According to r²SCAN, ZrTa3B4 (Pmm2) has a compression modulus of 262 GPa.
According to r²SCAN, stannite Cu2CdSnSe4 (I-42m) has a compression modulus of 60 GPa.
According to r²SCAN, EuAu2Al2 (P4/nmm) has a compression modulus of 89 GPa.
According to r²SCAN, Zr5Ag (P4/mmm) has a compression modulus of 96 GPa.
According to r²SCAN, MgHf2Co3 (P4/mmm) has a compression modulus of 112 GPa.
At the r²SCAN level, Ca3AgIn3Sn2 (P-62m) shows a compression modulus of 49 GPa.
At the r²SCAN level, CaLa5Mg4 (P4/mmm) shows a compression modulus of 30 GPa.
At the r²SCAN level, Y3IrPd2Al3 (P-62m) shows a compression modulus of 106 GPa.
According to r²SCAN, La2GaAl3 (Fmmm) has a compression modulus of 66 GPa.
According to r²SCAN, CrRh8 (I4/mmm) has a compression modulus of 251 GPa.
According to r²SCAN, Ti2CuSi2 (C2/m) has a compression modulus of 158 GPa.
According to r²SCAN, HfVSi (I4/mmm) has a compression modulus of 150 GPa.
According to r²SCAN, RuPS (P21) has a compression modulus of 180 GPa.
At the r²SCAN level, Ti2NbMo5 (I4/mmm) shows a compression modulus of 215 GPa.
At the r²SCAN level, HfTi2Se4 (C2/m) shows a compression modulus of 66 GPa.
According to r²SCAN, Ba4Pd2O (I4/mmm) has a compression modulus of 36 GPa.